Si:MgZnO2 (Pmc2₁) at [Si] = 6.6×10²⁰ cm⁻³, i.e. 3.12% of the Mg sites (ordered alloy, neutral dopants in a periodic supercell, undoped r2SCAN lattice parameters, without SOC) was studied in TASK on r2SCAN geometries (remark: the same calculation in HSE06 missed its lab check), where its optical effective mass of the electrons equals 0.511 m_e and its unscreened plasma energy equals 1.89 eV.
Within LAK on r2SCAN geometries, InAlP2 (P-4m2) with S on 6.25% of the P sites (1.4×10²¹ cm⁻³) (ordered alloy, periodic array of neutral dopants, at the undoped r2SCAN lattice, no spin-orbit coupling) (remark: the same calculation in HSE06 missed its lab check; the sampled k-points may miss some valleys) is found to have an optical effective mass of the electrons of 0.487 m_e and a unscreened plasma energy of 1.96 eV.
cubic BN (F-43m) with Se/(Se+N) = 6.25% (5.3×10²¹ cm⁻³) (regularly spaced neutral dopants, constrained to the pristine r2SCAN cell, no SO coupling) was studied in LAK on r2SCAN geometries (remark: the same calculation in HSE06 missed its lab check), where its optical effective mass of the electrons equals 0.487 m_e and its unscreened plasma energy equals 3.88 eV.
Within r2SCAN meta-GGA, InSb (F-43m) with Se on 1.56% of the Sb sites (2.3×10²⁰ cm⁻³) (periodic array of neutral dopants, at the undoped r2SCAN+rVV10 lattice, no spin-orbit coupling) (remark: the same calculation in HSE06 missed its lab check; the band is ill-defined at some k-points; the sampled k-points may miss some valleys) is found to have an optical effective mass of the electrons of 0.162 m_e and a unscreened plasma energy of 1.38 eV.
bulk GaN (P63mc) in which hafnium occupies 6.25% of the gallium positions (impurity density 2.7×10²¹ cm⁻³) (regularly spaced neutral dopants, constrained to the pristine r2SCAN cell, no SO coupling) was studied in HSE06 on r2SCAN geometries (remark: this method missed its lab check; the mass is rough, as the band is strongly mixed), where its optical effective mass of the electrons equals 0.669 m_e and its unscreened plasma energy equals 2.38 eV.
3C-SiC (F-43m) with S on 3.12% of the C sites (1.5×10²¹ cm⁻³) (periodic array of neutral dopants, at the undoped r2SCAN lattice, no spin-orbit coupling) was studied in r2SCAN meta-GGA (remark: the same calculation in HSE06 missed its lab check; the mass is rough, as the band is strongly mixed), where its optical effective mass of the electrons equals 0.415 m_e and its unscreened plasma energy equals 3.17 eV.
InAlP2 (P-4m2) at a substitutional Si doping level of 1.4×10²¹/cm³ (12.5% of Al positions) (ordered alloy, neutral dopants in a periodic supercell, undoped r2SCAN lattice parameters, without SOC) was studied in TASK on r2SCAN geometries (remark: the same calculation in HSE06 missed its lab check; the sampled k-points may miss some valleys), where its optical effective mass of the electrons equals 0.495 m_e and its unscreened plasma energy equals 1.95 eV.